GLLB-SC run on 8H-zinc sulfide, -2% (0001) biaxial strain finished: average electron effective mass = 0.21 m_e; vs experimental value: unstrained ZnS (phase not stated): electron mass 0.28 m_e (at Γ)
PBE run on orthorhombic Br₄KSc (space group Cmmm) (remark: doubtful) finished: average electron effective mass = 1.83 m_e
PBE run on NaCa2LaTi4O12 (space group P-42m), -0.8% biaxial strain in the (100) plane finished: average electron effective mass = 0.68 m_e
PBE+D3 run on monoclinic aluminum chloride (AlCl₃) (space group C2/m), +1.2% (001) biaxial strain (remark: doubtful) finished: average electron effective mass = 0.56 m_e
WC run on trigonal BaMg₂P₂ (space group P3̄m1), +1.5% (0001) biaxial strain finished: average electron effective mass = 0.38 m_e
PBEsol run on NaMgVO4 (space group Cmcm) (remark: doubtful) finished: average electron effective mass = 5.24 m_e
GFN1-xTB (tight binding) run on monoclinic ordered Si₂.₅Ge₀.₅N₄ (space group Cc) finished: average electron effective mass = 1.13 m_e
r2SCAN+rVV10 run on cubic lanthanum aluminate finished: average electron effective mass = 0.53 m_e
r2SCAN run on matlockite ClFPb, external pressure of 2 GPa finished: average electron effective mass = 0.42 m_e
PBE run on Sc7InN8 (space group R-3m), +1.12% shear strain between [0001] and [1-100] (remark: doubtful: the gap is so narrow that the bands may be inverted) finished: average electron effective mass = 0.33 m_e
PBE run on Si2CO6 (space group C222) finished: average electron effective mass = 0.55 m_e
r2SCAN run on rhombohedral AsGaIn₄P₄ (space group R3m) finished: average electron effective mass = 0.08 m_e
PW91 run on tetragonal Na₃NbO₈ (space group I4̄2m), +2% biaxial strain in (001), no Poisson relaxation finished: average electron effective mass = 2.46 m_e
revPBE run on Al4SbAs2P (space group P-42m) finished: average electron effective mass = 0.18 m_e
PBE run on monoclinic Al₃As₂O₁₂P (space group C2), uniaxially strained by +1.6% along [001] finished: average electron effective mass = 0.65 m_e
revPBE+D3(BJ) run on aluminum nitride (AlN) finished: average electron effective mass = 0.38 m_e
PBE run on rhombohedral ordered Sc₀.₅In₀.₅N (space group R3̄m) finished: average electron effective mass = 0.72 m_e
LDA run on tetragonal BrClLi₆O₂ (space group P4/mmm), -2% (001) biaxial strain finished: average electron effective mass = 0.40 m_e
mBJ run on Ga5InN6 (space group R3) finished: average electron effective mass = 0.22 m_e
TPSS run on orthorhombic hafnium germanate (HfGeO₄) (space group Cmmm) finished: average electron effective mass = 0.32 m_e
PBEsol run on B1 silver chloride, external pressure of 2 GPa finished: average electron effective mass = 0.25 m_e; vs experimental value: AgCl (Fm-3m) at ambient pressure: electron mass 0.43 m_e (polaron mass, cyclotron resonance)
PBEsol run on tetragonal ordered Sn₀.₂Si₀.₈C (space group I4̄m2) finished: average electron effective mass = 0.29 m_e
PBE run on cubic BST50 (BaSrTi₂O₆) (space group Fm3̄m), uniaxially strained by -3% along [111] finished: average electron effective mass = 0.53 m_e
AM05 run on LaTaO4 (space group P-4m2) finished: average electron effective mass = 0.83 m_e
PBE run on GaIn₃SSe₃, ultrathin sheet finished: average electron effective mass = 0.19 m_e
LDA run on rhombohedral AlInO₃ (space group R3c) finished: average electron effective mass = 0.30 m_e
PBE+D3(BJ) run on monoclinic Bi₂O₄RbTl (space group C2), uniaxially strained by +2% along [100] (remark: doubtful: the k-points may have missed a band edge, or a crossing of bands) finished: average electron effective mass = 0.67 m_e
SCAN run on orthorhombic Cd₂Hg₂Se₅Zn (space group Imm2) (remark: doubtful: the gap is so narrow that the bands may be inverted) finished: average electron effective mass = 0.03 m_e
r2SCAN+D3(BJ) run on NaP2SbSe6 (space group C2) finished: average electron effective mass = 0.69 m_e
PBE+D3 run on anti-Ruddlesden–Popper As₂Ca₄O (space group I4/mmm), uniaxially strained by +2% along [001], zero transverse strain finished: average electron effective mass = 0.26 m_e
TPSS run on orthorhombic GeSc₂Te₄ (space group Cccm) (remark: doubtful: the gap is so narrow that the bands may be inverted) finished: average electron effective mass = 0.34 m_e
r2SCAN run on cubic Mg₄O₈SiSn (space group F4̄3m), -1.5% (001) biaxial strain finished: average electron effective mass = 0.35 m_e